a-HfO2 (6.7 OH/nm²), reaction HfCl4 → HfCl3* + Cl* at a full inhibitor layer of butanethiol (bound by BuSH + OH* → C4H9S* + H2O; 3.3 per nm²), less one molecule per cell,, 1.19 nm² surface unit cell, gas-phase pressure of 10 Pa
functional: transition-state theory on rev-vdW-DF2//r2SCAN+rVV10
remark: not checked against measurements; one patch of a glass that a learned potential made; with estimated vibrations
base-10 logarithm of the unimolecular rate constant from the adsorbed state in s⁻¹ at 250 °C: 2.2

hydroxylated m-ZrO2(-111) slab carrying 4.5 bridging OH per nm², reaction HfCl4 → HfCl3* + Cl*, 1.33 nm² surface unit cell, gas-phase pressure of 10 Pa
functional: transition-state theory on optB88-vdW//r2SCAN+rVV10
remark: r2SCAN+rVV10 missed its lab check on sticking probabilities; an unconfirmed saddle; includes a rearrangement of the surface; the saddle may be that of another motion; with estimated vibrations
base-10 logarithm of the unimolecular rate constant from the adsorbed state in s⁻¹ at 250 °C: 0.3

amorphous SiO2 with 4.1 OH per nm², reaction Ru(tmm)(CO)3 → Ru(tmm)(CO)2* + CO (Ru(tmm)(CO)3 = tricarbonyl(trimethylenemethane)ruthenium) at a full inhibitor layer of trimethoxy(propyl)silane (bound by Si(nPr)(OMe)3 + H* → SiC5H13O2* + CH4O; 2.8 per nm²), 1.45 nm² cell, gas at 10 Pa
functional: transition-state theory on HSE06-D3(BJ)//r2SCAN+rVV10
remark: not checked against measurements; a structure isn't fully relaxed; from a constrained structure, not a true saddle; one patch of a glass that a learned potential made; the slab has a lower form; with estimated vibrations
base-10 logarithm of the unimolecular rate constant from the adsorbed state in s⁻¹ at 250 °C: -53.2

a-Si3N4 with 4.3 NH2/nm² and 4.3 NH/nm², reaction [C5H9O2]* + MoO2Cl2 → Cl* + [C5H9O2]MoO2Cl at a full inhibitor layer of pivalic acid (bound by tBuCOOH + NH2* → C5H9O2* + NH3; 3.4 per nm²), less one molecule per cell,, 1.16 nm² surface unit cell, gas-phase pressure of 10 Pa
functional: transition-state theory on HSE06-D3(BJ)//r2SCAN+rVV10
remark: not checked against measurements; from a constrained structure, not a true saddle; its edge-sharing tetrahedra may be unusually reactive; one patch of a glass that a learned potential made; the slab has a lower form; with estimated vibrations
base-10 logarithm of the unimolecular rate constant from the adsorbed state in s⁻¹ at 400 °C: 1.9

bare (110) face of tungsten, reaction Hf(MeCp)2Me(OMe) → C14H19HfO* + H* (by C-H scission; Hf(MeCp)2Me(OMe) = methoxo(methyl)bis(methylcyclopentadienyl)hafnium) at a full inhibitor layer of butylphosphonic acid (bound by BuPO3H2 → PC4H10O3* + ½ H2; 5.4 per nm²), less one molecule per cell,, 1.48 nm² surface unit cell, gas-phase pressure of 10 Pa
functional: transition-state theory on rev-vdW-DF2//r2SCAN+rVV10
remark: not checked against measurements; from a constrained structure, not a true saddle; the reference layer relaxed to a lower form; with estimated vibrations
base-10 logarithm of the unimolecular rate constant from the adsorbed state in s⁻¹ at 250 °C: -33.3

a-Al2O3 (7.2 OH/nm²), reaction O-[C4H12NSi]* + MoCp2H2 → O-MoH(C5H5)2* + [C4H12NSi]H (MoCp2H2 = bis(cyclopentadienyl)dihydridomolybdenum) at a full inhibitor layer of bis(dimethylamino)dimethylsilane (bound by SiMe2(NMe2)2 + H* → SiC4H12N* + C2H7N; 1.8 per nm²), 1.11 nm² surface unit cell, gas-phase pressure of 10 Pa
functional: transition-state theory on HSE06-D3(BJ)//r2SCAN+rVV10
remark: not checked against measurements; from a constrained structure, not a true saddle; one patch of a glass that a learned potential made; the slab has a lower form; the true top may be higher; with estimated vibrations
base-10 logarithm of the unimolecular rate constant from the adsorbed state in s⁻¹ at 250 °C: -15.7

amorphous TiO2 with 4.1 OH per nm², reaction O-H* + HfCl4 → O-HfCl3* + HCl at a full inhibitor layer of butylphosphonic acid (bound by BuPO3H2 + OH* → PC4H10O3* + H2O; 3.4 per nm²), less one molecule per cell,, 1.46 nm² cell, gas at 10 Pa
functional: transition-state theory on HSE06-D3(BJ)//r2SCAN+rVV10
remark: not checked against measurements; from a constrained structure, not a true saddle; one patch of a glass that a learned potential made; the products lie above the transition state; the reference layer relaxed to a lower form; with estimated vibrations
base-10 logarithm of the unimolecular rate constant from the adsorbed state in s⁻¹ at 250 °C: -5.3

amorphous WO3 with 4.1 OH per nm² (a model of tungsten's native oxide), reaction Hf(MeCp)2Me(OMe) → Hf(MeCp)2(OMe)* + Me* (Hf(MeCp)2Me(OMe) = methoxo(methyl)bis(methylcyclopentadienyl)hafnium), 1.46 nm² cell, gas at 10 Pa
functional: transition-state theory on optB88-vdW//r2SCAN+rVV10
remark: r2SCAN+rVV10 missed its lab check on sticking probabilities; a lower path may exist; one patch of a glass that a learned potential made; with estimated vibrations
base-10 logarithm of the unimolecular rate constant from the adsorbed state in s⁻¹ at 250 °C: 0.1